Simulation summary

Formula & Symmetry & System & Method & Mean change in bond length on relaxing from the ideal cut [%] & Largest distance between nuclei across the wire [Å] \\
\hline
Nb3Al & Pm-3n & free-standing 0.42 nm diameter [100] nanowire, 4 atoms per repeat, as AlNb3 & r2SCAN meta-GGA & -8.3 & 2.3 \\